At the GLLB-SC level, an atomically thin sheet of SnGeTe<sub>2</sub> (isotropic in-plane strain of +2%) shows an electron band mass of 0.12 mₑ. At the r2SCAN level, monoclinic V<sub>2</sub>O<sub>5</sub> in Cm (fixed Ta<sub>2</sub>O<sub>5</sub> cell) shows an electron band mass of 3.97 mₑ. According to PBEsol, monoclinic Al<sub>2</sub>Zr<sub>2</sub>O<sub>7</sub> in C2/m (under 12 GPa pressure) has an electron band mass of 0.63 mₑ. At the LDA level, rhombohedral AgTaO<sub>3</sub> in R-3c (+1.5% uniaxial deformation along [1-100]) (remark: doubtful) shows an electron band mass of 0.44 mₑ. According to optB88-vdW, monoclinic SnGe<sub>2</sub>Si<sub>3</sub>N<sub>8</sub> in Pm has an electron band mass of 0.36 mₑ. At the rSCAN level, Pb2HfTiO6 in P4mm (remark: doubtful) shows an electron band mass of 1.02 mₑ. At the PBEsol level, orthorhombic HfZrO<sub>4</sub> in Cmmm (+1.5% equibiaxial strain in (001), other strain components zero) (remark: doubtful) shows an electron band mass of 0.87 mₑ. At the vdW-DF level, rhombohedral CsLuS<sub>2</sub> in R-3m shows an electron band mass of 0.48 mₑ. According to r2SCAN, NaBiSn2O6 in P4mm (at 3 GPa) has an electron band mass of 0.31 mₑ. At the PBEsol level, triclinic Cd<sub>4</sub>Si<sub>3</sub>GeN<sub>8</sub> in P1 shows an electron band mass of 0.26 mₑ. At the PBEsol level, ZrGeSi2O8 in C2/m shows an electron band mass of 0.83 mₑ. At the r2SCAN level, tetragonal MgAl<sub>2</sub>ZrO<sub>6</sub> in P4/mmm (remark: doubtful) shows an electron band mass of 0.71 mₑ. According to LDA, Cs2RbTaS8 in I-42m has an electron band mass of 0.71 mₑ. At the PBEsol level, orthorhombic Ge<sub>2</sub>Sn<sub>3</sub>O<sub>10</sub> in Cmmm shows an electron band mass of 0.15 mₑ. At the PBEsol level, monoclinic CdHgS<sub>2</sub> in Cm (-0.5% uniaxial deformation along [100]) (remark: doubtful: the gap is so narrow that the bands may be inverted) shows an electron band mass of 0.04 mₑ. According to PBE, a sheet of W2Se3Te (+0.8% biaxial strain in its plane) has an electron band mass of 0.35 mₑ.